Calculations on Tc3Si on amorphous Al2O3 with r2SCAN with HSE06 band edges (remark: a learned potential made the glass; doubtful) yield a p-SBH of 4.09 eV.